First-principles data

Formula	Space group	Case	Functional	Remark	Result	experiment
Sr₆ScAlB₆O₁₈	R3̄	holes	r²SCAN with spin–orbit coupling	The holes are so heavy that they may hop rather than move in bands, which the calculation assumes	maximum PF/τ at 300 K 4.5 ×10¹⁰ W/(m K² s); maximum PF/τ at 600 K 4.8 ×10¹⁰ W/(m K² s); maximum PF/τ at 900 K 4.5 ×10¹⁰ W/(m K² s)	-
PbSe₃	P2₁/m	-	r²SCAN+rVV10	-	average Pb vibrational frequency ω_av 66 cm⁻¹; average Se vibrational frequency ω_av 124 cm⁻¹	-
CrCuBaTe₃	P2₁/m	at a temperature of 600 K	r²SCAN+rVV10	-	phonon thermal conductivity along the a axis 0.63 W/(m K); κ_L along b 1.4 W/(m K); lattice thermal conductivity along the c axis 0.71 W/(m K)	-
Mn₂Sr₂O₅	Pbam	at a temperature of 600 K	r²SCAN+U	-	phonon frequency at which cumulative κ_lat reaches 50% of the total 80 cm⁻¹; phonon frequency at which cumulative κ_lat reaches 90% of the total 286 cm⁻¹	-
shandite Sn₂Ni₃S₂	-	-	r2SCAN meta-GGA	-	Ni RMS displacement per axis at 0 K 0.048 Å; Sn RMS displacement per axis at 0 K 0.041 Å; S RMS displacement per axis at 0 K 0.048 Å	-
C₁₀H₁₂O₁₄Y₂	P1̄	mobile electrons	HSE06 with spin–orbit coupling	The electrons are so heavy that they may hop rather than move in bands, which the calculation assumes	thermopower S with 1e+18 carriers/cm³ at 300 K -752 μV K⁻¹; thermopower S with 1e+19 carriers/cm³ at 300 K -553 μV K⁻¹; thermopower S with 1e+20 carriers/cm³ at 300 K -354 μV K⁻¹; thermopower S with 1e+21 carriers/cm³ at 300 K -140 μV K⁻¹	-
Ruddlesden–Popper Ti₃La₂Li₂O₁₀	-	holes	r²SCAN with spin–orbit coupling	-	thermopower S with 1e+18 carriers/cm³ at 900 K 861 μV K⁻¹; thermopower S with 1e+19 carriers/cm³ at 900 K 663 μV K⁻¹; thermopower S with 1e+20 carriers/cm³ at 900 K 465 μV K⁻¹; thermopower S with 1e+21 carriers/cm³ at 900 K 266 μV K⁻¹	-
IrMnBiO₆	P4₂nm	at a temperature of 300 K	r²SCAN+U	-	frequency ω at which the normalized cumulative κ_L of 100 nm grains reaches 50% 75 cm⁻¹; frequency ω at which the normalized cumulative κ_L of 100 nm grains reaches 90% 245 cm⁻¹	-
orpiment (diarsenic trisulfide)	P2₁/c	-	r²SCAN and r²SCAN+rVV10	-	static relative permittivity 9.4	static permittivity 9.7
Ca2Mo3O8	P63mc	-	r²SCAN+U	-	Ca RMS displacement per axis at 0 K 0.048 Å; Mo RMS displacement per axis at 0 K 0.034 Å; O RMS displacement per axis at 0 K 0.056 Å	-
CuCaP	P6₃/mmc	-	r2SCAN meta-GGA	-	Ca RMS displacement per axis at 298 K 0.087 Å; Cu RMS displacement per axis at 298 K 0.087 Å; P RMS displacement per axis at 298 K 0.082 Å	-
YTeF	P4/nmm	at a temperature of 300 K	r²SCAN+rVV10	-	median group speed of heat-carrying modes in the direction of poorest heat conduction 1.4 km/s; median lifetime of phonons carrying heat along the worst-conducting direction 2.0 ps	-